First-principles data

Crystal, Symmetry, Functional, net spin moment [μB per atom]
CuSeS, P213, DFT-PBE, 0.00
BaHI (barium hydride iodide), No. 129, DFT-PBE, 0.00
Sc2CF2, P21/m, r2SCAN+rVV10, 0.00
KIF6 (potassium hexafluoroiodate(V)), No. 31, DFT-r2SCAN, 0.00